rhombohedral BaTiO3, +3% [0001] uniaxial strain by PBE => effective mass of electrons 1.23 m_e [experimental value: unstrained BaTiO3 (P4mm): electron mass = 6.5 m_e]
tetragonal AlScIn2N4 (space group I-4m2) by PBEsol (remark: doubtful) => effective mass of electrons 0.17 m_e
tetragonal GaAlSb2 (space group I-42d) by vdW-DF-cx => effective mass of electrons 0.05 m_e
rhombohedral CdGeN2 (space group R-3m) by mBJ => effective mass of electrons 0.16 m_e
ZrSiC2 (space group R3m), +2.25% uniaxial strain along [0001] by PBEsol => effective mass of electrons 0.49 m_e
tetragonal AlBN2 (space group P-4m2) by TPSS => effective mass of electrons 0.41 m_e
zinc-blende AlP, +3% biaxial (001) strain at constant perpendicular cell length by PBE (remark: doubtful: the result may have an error that comes from the set-up or the analysis) => effective mass of electrons 0.37 m_e
NaPCO (space group R3m) by LDA => effective mass of electrons 1.34 m_e
ZB InP, +2.4% [110] uniaxial strain by PBE => effective mass of electrons 0.03 m_e [experimental value: unstrained InP (zincblende, F-43m): electron mass = 0.08 m_e (298 K)]
perovskite CsCaF3 by r2SCAN => effective mass of electrons 0.45 m_e
trigonal HfSiC2 (space group P3m1), +2% [1-100] uniaxial strain by rSCAN => effective mass of electrons 0.35 m_e
zinc-blende GaAs by PBE+D3(BJ) => effective mass of electrons 0.02 m_e [experimental value: electron mass = 0.07 m_e (band edge)]
trigonal BeMgZnTe3 (space group P3m1) by PBE => effective mass of electrons 0.14 m_e
normal spinel MgAl2O4, ε_biax = -1.5% in the (001) plane by PBEsol => effective mass of electrons 0.38 m_e
ScInN2 (space group I-42d) by rev-vdW-DF2 => effective mass of electrons 0.48 m_e
cubic BeTe (space group F-43m) by PBEsol => effective mass of electrons 0.34 m_e
tetragonal BPS4 (space group I-4) by PBEsol => effective mass of electrons 2.05 m_e
tetragonal PbTiO3 (space group P4mm), pressure: 4 GPa by LDA (remark: doubtful) => effective mass of electrons 0.69 m_e
LiI (space group Fm-3m), -0.75% biaxial strain in the (001) plane by LDA (remark: doubtful) => effective mass of electrons 0.57 m_e
3C-SiC (space group F-43m), +1% [110] uniaxial strain by r2SCAN => effective mass of electrons 0.30 m_e [experimental value: unstrained SiC (zincblende, F-43m): electron mass = 0.31 m_e]
rhombohedral ZnSiN2 (space group R3m), ε_biax = +1.5% in the (0001) plane by vdW-DF => effective mass of electrons 0.19 m_e
trigonal AlBP2 (space group P3m1), ε_biax = +0.5% in the (11-20) plane by PBE => effective mass of electrons 0.29 m_e
half-Heusler TiCoSb (space group F-43m), +2.4% biaxial (001) strain at constant perpendicular cell length by LDA (remark: doubtful) => effective mass of electrons 2.34 m_e
cubic InB3N4 (space group P-43m), ε_biax = -0.75% in the (001) plane by PBEsol+D3 => effective mass of electrons 0.90 m_e